Calculated properties

1. Sc6As2Se3S (space group C2/m): DFT-r2SCAN states at the Fermi level per eV per atom of its element (Sc 3d) 0.74, states at the Fermi level per eV per atom of its element (As 4s) 0.004, states at the Fermi level per eV per atom of its element (As 4p) 0.051, states at the Fermi level per eV per atom of its element (Se 4p) 0.060, states at the Fermi level per eV per atom of its element (S 3p) 0.032
2. intermetallic Sc2Ag4Zn3 (space group Fmmm): DFT-r2SCAN states at the Fermi level per eV per atom of its element (Sc 3d) 1.25, states at the Fermi level per eV per atom of its element (Ag 4d) 0.045, states at the Fermi level per eV per atom of its element (Zn 3d) 0.011
3. La2Ni2Ge (lanthanum nickel germanide) (space group Immm): DFT-r2SCAN states at the Fermi level per eV per atom of its element (La 5d) 0.41, states at the Fermi level per eV per atom of its element (La 4f) 0.047, states at the Fermi level per eV per atom of its element (Ni 3d) 0.25, states at the Fermi level per eV per atom of its element (Ge 4s) 0.015, states at the Fermi level per eV per atom of its element (Ge 4p) 0.18
4. Ba6PdAu2 (space group Pnnm): DFT-r2SCAN states at the Fermi level per eV per atom of its element (Ba 5d) 0.61, states at the Fermi level per eV per atom of its element (Pd 4d) 0.036, states at the Fermi level per eV per atom of its element (Au 5d) 0.014